DFT results

Calculations on AsFCl₂ (Cm, no. 8) with PET-MAD-S 1.6+D3(BJ) (machine-learned potential) (remark: doubtful: it relaxed to a cell whose proportions differ from the given one's by over 8%) yield an energy of formation of -1.3 eV/atom.
With PBEsol, we obtain for HgZn₃Se₃Te (R3m, no. 160) a density of 6.244 g/cm³, a mean distance to the nearest neighbour of 2.478 Å, a lattice constant a of 4.149 Å, a lattice constant c of 40.73 Å and a mean distance from the Hg site to its 4 nearest neighbours of 2.662 Å.
With rev-vdW-DF2, we obtain for V₂MoSe₄Te₂ (P6̄m2, no. 187) a density of states within about 0.2 eV of the Fermi level of 0.490 states/eV per atom, a spin polarisation near the Fermi level of -36.56 % and a largest spin moment on one atom of 0.856 μB.
Calculations on the magnesium mercury zinc telluride MgHg₂Zn₃Te₆ (P3m1, no. 156) (-1.2% (101̄0) biaxial strain) with r²SCAN yield a mean electron mass of 0.08 m_e.
Calculations on ZrTi₂Pt₂NiGe₃ (P1, no. 1) (P1 configuration, 50% heteroatomic pairs) with PET-OMat-S+D3(BJ) (machine-learned potential) yield a volume of 17 Å³/atom.
Calculations on TaWMo2Co12 (P-6m2) (+1% biaxial strain in the (0001) plane) with PBEsol yield a net moment of 0.2 μB/atom.
Calculations on MnFe4Co4Ni (P4mm) with PBEsol yield an energy of formation of 0.0 eV/atom.
Calculations on Zr₃PtS₆Se₂ (P3m1, no. 156) with r2SCAN+rVV10 yield a computed smallest direct gap of 1.245 eV.
With PBEsol, we obtain for the Ni-Al-Pb compound Ni₆Al₅Pb (Cmmm, no. 65) an energy of formation of -0.4 eV/atom.
Calculations on the Lu-Au compound LuAu₂ (P6/mmm, no. 191) (under uniaxial strain of +2.4% in the [0001] direction) with PBEsol (remark: without LO-TO splitting) yield a top optical phonon of 159 cm-1.
With r²SCAN, we obtain for the magnesium zinc oxide MgZn₂O₃ (P3m1, no. 156) (under uniaxial strain of +1.2% in the [112̄0] direction) a lattice constant a of 3.248 Å, a lattice constant c of 15.43 Å, a density of 4.744 g/cm³, a mean distance to the nearest neighbour of 1.972 Å, a shortest distance from Mg to its first shell of neighbours of 1.960 Å and a longest distance from Mg to its first shell of neighbours of 1.983 Å.
With PBEsol, we obtain for the hafnium gallium nitride Hf₂GaN (R3̄m, no. 166) (under uniaxial strain of -1.5% in the [112̄0] direction) a volume of 15 Å³/atom.